Simulation summary

bare MgO (100) substrate, surface Mg atom (bonded to 5 O, and to N of the adsorbate; 0.3 Å above the adsorbate-free surface's top heavy atom) beside the adsorbed product of the step SiMe3(NMe2) → SiMe3* + NMe2*, at a coverage of 0.71/nm²
functional: PBEsol ΔSCF on r²SCAN+rVV10 geometries
remark: its lab check passed, but had no case like this; its calibration, in a metal, may not carry over; the product may have lower forms
Mg 2p3/2 binding energy (referenced to the vacuum level of the adsorbate-free surface, calibrated to one measured line): 53.06 eV